First-principles data

Calculations on PtI₂ (platinum(II) iodide) (Im3̄m, No. 229) with r2SCAN+rVV10 yield an enthalpy of formation of -0.05 eV atom⁻¹. Measurements on PtI2 (phase not stated) find a formation enthalpy of -17.15 kJ/mol (298 K).